Ni$_4$Cu$_3$Zn [I4/mmm], $\mathrm{Al_{Zn}}$, 1 in every 4 substituted; HSE; substitution energy -1.58 eV
Ba2GeSe4 [P21/m], S substituting for Se (site 2 of 3), 1 in 16; GGA-PBEsol; substitution energy -0.15 eV